Calculated properties

| Formula | Symmetry | Case | Functional | Remark | Highest-frequency Γ mode without LO–TO splitting [cm-1] |
|---|---|---|---|---|---|
| monoclinic AuK₄I₂Cl | P2/m | - | MACE-MPA-0+D3(BJ) (machine-learned potential) | without LO-TO splitting | 143 |
| TaGa2Al3 | P-4m2 | on the lattice of HfGa2Al3 | SevenNet-0 (machine-learned potential) | without LO-TO splitting | 275 |